We ran DFT-r2SCAN on silicon on hafnium's site in a stack of monoclinic HfO2(010) sandwiched between TiN(001) electrodes (in m-HfO2, 3.1 Å from the outermost atomic plane of the electrode at interface 1, coordinated by 7 O, 9.4×10¹³ cm⁻²) (remark: one site in one model; includes another atom's leaving its site; includes a wider rearrangement of the stack; not checked against measurements) and found that its formation energy at the electrode's Fermi level (against Si and hcp Hf) is 2.03 eV.